First-principles data

r²SCAN gives an ordered alloy formed by replacing 1 out of every 16 W atoms with Zn in W in Im3̄m (charge-neutral W₁₅Zn cell with Pm-3m symmetry) (remark: good to about 1 Å³) a volume change per Zn atom relative to the pure host of -1.6 Å^3.